First-principles data

| formula | symmetry | functional | result |
|---|---|---|---|
| PbSb2O6-type CaSb2O6 | #162 | r²SCAN | highest Γ-point phonon frequency without LO–TO splitting 665 1/cm; dS/dΩ of the strongest Raman line within 700–1400 cm⁻¹ 0.0 10⁻⁹ per cm and steradian; differential Raman cross-section per unit volume summed over all non-LO lines between 700 and 1400 cm⁻¹ 0.0 10⁻⁹ per cm and steradian |
| rhombohedral K6(B3O6)(N3)3 | #155 | r²SCAN | highest Γ-point phonon frequency without LO–TO splitting 2159 1/cm |
| monoclinic YCl3 | #12 | r²SCAN+rVV10 | highest Γ-point phonon frequency without LO–TO splitting 273 1/cm; dominant Raman peak position (120–400 cm⁻¹ window) 256 1/cm; dS/dΩ of the strongest Raman line within 120–400 cm⁻¹ 100.5 10⁻⁹ per cm and steradian; differential Raman cross-section per unit volume summed over all non-LO lines between 120 and 400 cm⁻¹ 148.1 10⁻⁹ per cm and steradian; fraction of the full spectrum's integrated Raman intensity due to the strongest line from 120 to 400 cm⁻¹ 37 % |
| dolomite-type BaTi(BO3)2 | R-3 | r²SCAN | highest Γ-point phonon frequency without LO–TO splitting 1233 1/cm; dominant Raman peak position (120–400 cm⁻¹ window) 376 1/cm; dS/dΩ of the strongest Raman line within 120–400 cm⁻¹ 199.9 10⁻⁹ per cm and steradian; differential Raman cross-section per unit volume summed over all non-LO lines between 120 and 400 cm⁻¹ 390.8 10⁻⁹ per cm and steradian; fraction of the full spectrum's integrated Raman intensity due to the strongest line from 120 to 400 cm⁻¹ 27 % |
| gamma-ZrNiH3 | - | r²SCAN | highest Γ-point phonon frequency without LO–TO splitting 1373 1/cm; lowest optical phonon frequency 99 1/cm; in-phase vibration frequency of H and its periodic replicas 1100 1/cm |
| orthorhombic Ta2Ni2H3 | #26 | r²SCAN | highest Γ-point phonon frequency without LO–TO splitting 1599 1/cm; lowest optical phonon frequency 68 1/cm; in-phase vibration frequency of H and its periodic replicas 1307 1/cm |
| LiGeCl3 | R-3 | r²SCAN | highest Γ-point phonon frequency without LO–TO splitting 322 1/cm; dominant Raman peak position (120–400 cm⁻¹ window) 318 1/cm; dS/dΩ of the strongest Raman line within 120–400 cm⁻¹ 216.8 10⁻⁹ per cm and steradian; differential Raman cross-section per unit volume summed over all non-LO lines between 120 and 400 cm⁻¹ 507.0 10⁻⁹ per cm and steradian; fraction of the full spectrum's integrated Raman intensity due to the strongest line from 120 to 400 cm⁻¹ 29 % |
| rhombohedral LiPaO3 | #161 | r²SCAN+rVV10 | highest Γ-point phonon frequency without LO–TO splitting 755 1/cm; dominant Raman peak position (120–400 cm⁻¹ window) 303 1/cm; dS/dΩ of the strongest Raman line within 120–400 cm⁻¹ 237.1 10⁻⁹ per cm and steradian; differential Raman cross-section per unit volume summed over all non-LO lines between 120 and 400 cm⁻¹ 278.7 10⁻⁹ per cm and steradian; fraction of the full spectrum's integrated Raman intensity due to the strongest line from 120 to 400 cm⁻¹ 48 % |
| Pb2OF2 | P42/mcm | r²SCAN+rVV10 | highest Γ-point phonon frequency without LO–TO splitting 450 1/cm; dominant Raman peak position (120–400 cm⁻¹ window) 139 1/cm; dS/dΩ of the strongest Raman line within 120–400 cm⁻¹ 503.7 10⁻⁹ per cm and steradian; differential Raman cross-section per unit volume summed over all non-LO lines between 120 and 400 cm⁻¹ 716.1 10⁻⁹ per cm and steradian; fraction of the full spectrum's integrated Raman intensity due to the strongest line from 120 to 400 cm⁻¹ 69 % |
| tetragonal SrRh2P4 | #139 | r²SCAN | highest Γ-point phonon frequency without LO–TO splitting 531 1/cm; lowest optical phonon frequency 85 1/cm; in-phase vibration frequency of Sr and its periodic replicas 104 1/cm |
| trigonal TiTaH4 | #156 | r²SCAN | highest Γ-point phonon frequency without LO–TO splitting 1540 1/cm; lowest optical phonon frequency 143 1/cm; in-phase vibration frequency of H and its periodic replicas 1253 1/cm |
| tetragonal LiGaBr4 | #82 | r²SCAN+rVV10 | highest Γ-point phonon frequency without LO–TO splitting 326 1/cm; dominant Raman peak position (120–400 cm⁻¹ window) 203 1/cm; dS/dΩ of the strongest Raman line within 120–400 cm⁻¹ 322.9 10⁻⁹ per cm and steradian; differential Raman cross-section per unit volume summed over all non-LO lines between 120 and 400 cm⁻¹ 351.4 10⁻⁹ per cm and steradian; fraction of the full spectrum's integrated Raman intensity due to the strongest line from 120 to 400 cm⁻¹ 42 % |
| tetragonal KCu4In4 | #87 | r²SCAN | highest Γ-point phonon frequency without LO–TO splitting 214 1/cm; lowest optical phonon frequency 51 1/cm; in-phase vibration frequency of K and its periodic replicas 68 1/cm |
| cubic Li2PdGe | #216 | r²SCAN | highest Γ-point phonon frequency without LO–TO splitting 418 1/cm; lowest optical phonon frequency 152 1/cm; phonon ω_rms 270 1/cm |
| trigonal ZrNb3C4 | #164 | r²SCAN | highest Γ-point phonon frequency without LO–TO splitting 693 1/cm |
| cubic YSn3 | - | r²SCAN | highest Γ-point phonon frequency without LO–TO splitting 147 1/cm; lowest optical phonon frequency 66 1/cm; in-phase vibration frequency of Y and its periodic replicas 114 1/cm |